Computed values

ZrSSe/PtSe₂ heterobilayer (top/bottom) in AbC/BaC stacking, upper layer S-Zr-Se bottom to top, sites lettered from the bottom, anions in capitals, strained to a common lattice | HSE06 on r²SCAN+rVV10 geometries (remark: not checked against measurements) | valence band edge E_v at the zone centre relative to the vacuum above the top surface: -6.156 eV | layer-resolved VBM weight (layer 1, numbered bottom to top): 98 % | layer-resolved VBM weight (layer 2, numbered bottom to top): 2 % | E_CBM at M w.r.t. the vacuum above the top surface: -5.061 eV | layer-resolved CBM weight (layer 1, numbered bottom to top): 1 % | layer-resolved CBM weight (layer 2, numbered bottom to top): 99 %
HfO₂:Y,H (Pbcn, Y cation fraction 6.25%, H anion fraction 3.12%), stress-free, one quasi-random Hf30Y2O62H2 cell | r²SCAN+rVV10 | volume per cation site: 36.46 Å³
the aqueous equilibrium [VO2(OH)2]⁻ + C6H6O2 ⇌ [VO(C6H4O2)(OH)2(H2O)]⁻, ligand, in any protonation state: catecholate | r²SCAN-D4/SMD//B3LYP-D4 with no outer waters (remark: not checked against measurements, and ωB97M-V/SMD's mean absolute error on binding constants is 9.3 log units) | log10(K_eq) at T = 25 °C: 0.0
β-silicon nitride (space group P6₃/m), Nb_Si defect, charge -1, spin 1, about Cs symmetry, nucleus: Si with 4 N at 1.67 to 1.78 Å, 2.84 Å from the atom with the most spin | r²SCAN on HSE06 geometries (remark: the isotropic part lacks core polarization) | ²⁹Si isotropic hyperfine coupling constant: -18.5 MHz | b(²⁹Si) (A∥ = a + 2b): -0.49 MHz
hexagonal gallium nitride, Beᵢ-Mg_Ga, charge +1, Cs symmetry | RPBE at r²SCAN's lattice | average Be–N bond length over 3 bonds to the defect Be: 1.682 Å
ferroelectric orthorhombic HfO₂ (space group Pca21) with 1.56% of the anion sites occupied by S, stress-free, Hf32O63S cell, uniform polarization reversal with oxygen crossing the cation planes, through Pbcm | DFT (r2SCAN) (remark: not checked against measurements) | activation barrier for ferroelectric switching: 160.0 meV per formula unit | energy difference between the reversed and initial states at fixed dopant positions: 0.1 meV per formula unit | spontaneous polarisation along c, taken as half the switched charge: 66.7 μC/cm²
bare Ir(111), ordered monolayer of the phosphonic acid C12H11O3P (R-PO(OH)2 → RPO3H* + ½ H2, R = biphenyl-4-yl), 4.49 molecules per nm², 2 per cell | BEEF-vdW on rev-vdW-DF2 geometries (remark: not checked against measurements; a thicker slab probably binds a little more strongly) | average reaction energy per adsorbate (uncoated surface and gas as reference, negative = favourable): -1.04 eV
SiO₂(101) (α-cristobalite, 4.9 single silanols/nm²), reaction O-Zr(C5H5)(OH)2* + H2O → O-Zr(OH)3* + CpH (co-reactant's ligand exchange; following O-H* + ZrCp(NMe2)3 → O-Zr(C5H5)(NMe2)2* + HNMe2 and then O-Zr(C5H5)(NMe2)2* + H2O → O-Zr(C5H5)(NMe2)(OH)* + HNMe2 and then O-Zr(C5H5)(NMe2)(OH)* + H2O → O-Zr(C5H5)(OH)2* + HNMe2; the grafted Zr is bonded to one O of the surface), 1.63 nm² cell | transition-state theory on rev-vdW-DF2//r²SCAN+rVV10 (remark: r2SCAN+rVV10 missed its lab check on barriers; a higher saddle may lie on the way; a lower path may exist) | log10 of the number of barrier crossings per second per free site from the gas at 1 Torr and 100 °C: -0.9 | log10 of the number of barrier crossings per second per free site from the gas at 1 Torr and 200 °C: -0.3 | log10 of the number of barrier crossings per second per free site from the gas at 1 Torr and 300 °C: 0.1 | log10 of the number of barrier crossings per second per free site from the gas at 1 Torr and 400 °C: 0.5 | log10 of the first-order rate constant in s⁻¹ for barrier crossing from the adsorbed state at 100 °C: 1.9 | log10 of the first-order rate constant in s⁻¹ for barrier crossing from the adsorbed state at 200 °C: 4.3
NbC (space group Fm-3m), Cl migration by the interstitial mechanism, at rest Cl takes a site of C and pushes that atom out, under 1 bar of Cl2, as if the solution stayed dilute and no compound formed | r²SCAN+rVV10 + harmonic transition-state theory on rescaled r²SCAN geometries and vibrations (remark: not checked against measurements; the defect's cell may have distorted, which slightly raises its energy; the small cell strains the interstitial, raising its energy; the small cell strains the saddle, raising its energy; a lower path may have been missed; reaching this path from the most stable site may cost more) | log10 P (permeability in atoms/m/s, T = 100 °C): -127.5 | log10 P (permeability in atoms/m/s, T = 400 °C): -62.9 | log10 P (permeability in atoms/m/s, T = 800 °C): -32.9
a-HfO₂ (6.7 F/nm²), surface O atom (bonded to 2 Hf, and to Si of the adsorbate; 2.3 Å below the adsorbate-free surface's top heavy atom) beside reacted SiCl4 (split into Cl3Si (on O) and Cl (on Hf)), coverage 0.84 per nm² | r²SCAN+rVV10 (remark: one small patch, and a learned potential made the glass; the surface is metastable, as it has a lower form; other products may be lower) | shortest O–Hf bond length: 2.23 Å | longest O–Hf bond length: 2.36 Å | surface–adsorbate O–Si bond length: 1.64 Å
gas-phase reaction CF2C(OH)CHC(CF3)OH → CF3C(O)CHC(CF2)OH + H | a collision-limit estimate on ωB97M-V//PBE0-D3(BJ) with Lindemann falloff (remark: not checked against measurements) | log10 of an upper bound on the rate constant in s⁻¹ at 300 °C, in 100 Pa of N₂: -9.9
hafnium silicate (space group I4₁/amd), Y_Hf-P_Si, charge +1, spin 1/2, about Cs symmetry, nucleus: O with 1 Si at 1.60 Å and 2 Hf at 2.13 to 2.29 Å, 2.67 Å from the atom with the most spin, mean of 2 alike | r²SCAN on HSE06 geometries (remark: in a test radical the isotropic part was over 25% off the all-electron value) | ¹⁷O isotropic hyperfine coupling constant: -5.52 MHz | anisotropic ¹⁷O hyperfine coupling constant b (A∥ = a + 2b): -9.92 MHz